{"formula": "bare Al(111)", "case": "C atom (in CO; bonded to O, and to Al of the surface) of the adsorbed product of the step CoCp(CO)2 → Co(C5H5)(CO)* + CO*, coverage 0.91 per nm²", "xc": "r²SCAN ΔSCF on r²SCAN+rVV10 geometries", "remark": "not checked against measurements; the product may have lower forms", "C 1s binding energy shift vs. C bound to O and Co in gaseous CpCo(CO)2 (adsorbate-free surface's work function added) [eV]": -3.03, "initial-state part of the C 1s shift (relative to C bonded to O and Co in gaseous CoCp(CO)2, after adding the adsorbate-free surface's work function) [eV]": 0.67, "final-state (screening) part of the C 1s shift (relative to C bonded to O and Co in gaseous CoCp(CO)2, after adding the adsorbate-free surface's work function) [eV]": -3.70}
{"formula": "F at an O vacancy near the interface of SiO2 with Si-strained Si0.75Ge0.25(001)", "case": "d_int = 5.6 Å (in a-SiO2, from interface #1)", "xc": "HSE06", "remark": "one site in one model; this method missed its lab check", "isotropic HFCC (29Si) of the atom with the largest spin population, charge state 0 [MHz]": -1352.2}
{"formula": "tetragonal GaAlSb2", "sg": "P-4m2, tetragonal", "case": "tungsten substituting for aluminum (WAl), ordered alloy, at the chemical-potential limit that minimizes the defect formation energy, μ_W = 0 eV and μ_Al = -0.48 eV referenced to the elements", "xc": "r²SCAN+rVV10 with HSE06 band edges", "remark": "not checked against measurements", "formation energy in the +1 charge state with the Fermi level at the valence band maximum [eV]": 2.97, "formation energy in the 0 charge state with the Fermi level at the valence band maximum [eV]": 3.62, "formation energy in the -1 charge state with the Fermi level at the valence band maximum [eV]": 4.66, "ΔHf (EF = E_VBM + Eg/2) [eV]": 3.52}
{"formula": "hexagonal gallium(III) nitride", "case": "vacancy-oxygen pair (VN–ON), charge +1, spin 1/2, about Cs symmetry, nucleus: N with 4 Ga at 1.94 to 1.97 Å, 1.96 Å from the atom with the most spin, mean of 2 alike", "xc": "r²SCAN on HSE06 geometries", "remark": "in a test radical the isotropic part was over 25% off the all-electron value", "isotropic hyperfine parameter A_iso of ¹⁴N [MHz]": 8.89, "dipolar hyperfine coupling T of ¹⁴N (A∥ = A_iso + 2T) [MHz]": 1.16}
{"formula": "dissociation of adsorbed AlH(CH3)2 into adsorbed Al(CH3)2 and adsorbed H on the Al-terminated (100) surface of RuAl precovered with 2.5 ethylcyclopentadienyl (EtCp) per nm²", "case": "cell cross-section 1.61 nm^2", "xc": "r²SCAN+rVV10//rev-vdW-DF2", "remark": "the same calculation in rev-vdW-DF2 missed its lab check on clean surfaces' barriers; the layer rearranges into a higher form than its reference, and a lower one may exist; the search may have missed a lower arrangement of the layer", "forward activation barrier from the adsorbed reactant [eV]": 1.62, "apparent activation barrier, referenced to the gas-phase reactant [eV]": 0.07}
{"formula": "CH3C(CH2)CH3 surface species on a Ni2Al3(10-11) slab with aluminum termination", "xc": "detailed balance with unit sticking on r²SCAN+rVV10//rev-vdW-DF2", "remark": "the same calculation in rev-vdW-DF2 missed its lab check on binding energies", "log10 of the thermal desorption rate constant k_des in s⁻¹ at 200 °C": 1.3, "log10 of the thermal desorption rate constant k_des in s⁻¹ at 300 °C": 4.1, "log10 of the thermal desorption rate constant k_des in s⁻¹ at 400 °C": 6.1}
{"formula": "diffusion of the pair of substitutional S and a vacancy on Al sites along the coincidence interface of Al3Sc(111) with Ta-terminated WC-type TaN(0001)", "case": "1:4 surface unit cells, twist angle 0°, in-plane strain in TaN of -1.6% and -1.6%", "xc": "RPBE", "remark": "the same calculation in r2SCAN missed its lab check; an idealized interface", "migration activation energy Ea,m parallel to [10-1] [eV]": 1.13, "migration activation energy Ea,m parallel to [-12-1] [eV]": 1.13, "minimum migration barrier over directions, relative to the bulk value [eV]": -0.10, "migration barrier in the easiest direction minus the bulk's, plus the segregation energy [eV]": -0.14}
{"formula": "[Mg(C2H7O7P2)(H2O)4]⁺ cation in water", "case": "octahedral, singlet, ligand bound by 2 phosphoryl O, protonated at alcohol O and phosphoryl O ×3; ligand, in any protonation state: 1-hydroxyethane-1,1-diphosphonate", "xc": "ωB97M-V/SMD//B3LYP-D4 with no outer waters", "Mg partial atomic charge (IAO) [e]": 1.65, "intrinsic atomic orbital (IAO) charge of the 1-hydroxyethane-1,1-diphosphonate ligand [e]": -0.81, "mean IAO partial charge on the H₂O ligands [e]": 0.04, "IAO partial charge of the most positively charged hydrogen atom [e]": 0.451}